First-principles data

Compound & Symmetry & Case & Functional & Remark & Result & lab value \\
\hline
Zn2SeTe & P3m1 & - & revPBE & - & calculated largest eigenvalue gap in the neighborhood of the Fermi level 0.619 eV; calculated electronic gap between occupied and empty levels 0.619 eV & ZnSe0.5Te0.5 (alloy, F-43m): band gap = 2.12 eV \\
ZnCdF4 & Cmmm & - & PET-MAD-S 1.6+D3(BJ) (machine-learned potential) & - & volume 13 Å^3/atom & - \\
Mo2SSe2Te & P-3m1 & chlorine-on-selenium substitution (Cl_Se) (site 1 of 2), substituted fraction x = 1/12 & PBE+D3(BJ) & - & calculated largest eigenvalue gap in the neighborhood of the Fermi level 0.224 eV; calculated electronic gap between occupied and empty levels 0.000 eV & - \\
Al7Cu (110) surface & Pmmm & film thickness 4.6 Å & PBEsol & - & WF 4.3 eV & - \\
AlMnO3 & P-1 & nitrogen-on-oxygen substitution (N_O) (site 2 of 3), substituted fraction x = 1/18 & r2SCAN & - & lattice parameter a 4.792 Å; b-axis lattice constant 4.900 Å; c-axis lattice parameter 5.178 Å; average nearest-neighbor distance at the 3-coordinate dopant site 1.904 Å; lattice volume change on a per-atom basis -0.848 % & - \\
Al2InB3N6 & P31m & - & PBEsol & - & Debye temperature from elastic constants 749.1 K; direction-averaged hole mass m_h (harmonic mean) 0.861 mₑ & - \\
Al2NiCo (110) surface & P4/mmm & film thickness 6.1 Å & PBE & - & WF 4.8 eV & - \\
SnSiO4 (100) surface & P-421m & film thickness 4.5 Å & r2SCAN & - & mean nearest-neighbor separation 1.684 Å; geometric slab thickness excluding atomic radii 4.007 Å; shortest interatomic contact 1.620 Å & - \\
wurtzite aluminium phosphide (10-10) surface & P63mc & film thickness 13.4 Å & HSE06@PBE & - & E_vac − E_VBM 6.2 eV & - \\
HfZrO4 & P21/m & (010) surface, 7.2 Å film & PBEsol & doubtful: it includes the strain energy of another functional's geometry & E_surf 1.1 J m⁻² & - \\
AlGa2In2As5 & R3m & - & SevenNet-l3i5 (machine-learned potential) & - & c44 24.30 GPa; Hill-averaged Poisson ratio 0.290; calculated Vickers hardness (empirical relation) 4.053 GPa; longitudinal sound velocity v_l (polycrystalline) 4.303 km/s; isotropic aggregate V_S 2.339 km/s; Debye temperature from elastic constants 261.9 K & - \\
GeSi5N8 & I-4 & neutral germanium-on-silicon antisite defect (Ge_Si) (site 1 of 2), 56-atom host supercell, chemical potentials taken from the elemental phases & r2SCAN+D3(BJ)-ATM & doubtful: the cell isn't fully relaxed & defect formation enthalpy ΔH_f 2.6 eV & - \\
LaPt2Si2 & P4/nmm & (110) surface, 8.5 Å film & r2SCAN & - & E_surf 1.3 J m⁻² & - \\
TiHfPb2O6 & Pmm2 & neutral lead self-interstitial (Pb_i), 30-atom host supercell, chemical potentials taken from the elemental phases & PBEsol & - & defect formation enthalpy ΔH_f 6.5 eV & - \\
HfTi3 & P4/mmm & Mo substituting for Hf, 1 in 8 & PBE & - & lattice parameter a 2.968 Å; c-axis lattice parameter 8.373 Å; average nearest-neighbor distance at the 12-coordinate dopant site 2.982 Å; lattice volume change on a per-atom basis -1.349 % & - \\
Ba4Se3S & Pm-3m & - & PBE & - & bulk elastic modulus 37 GPa & - \\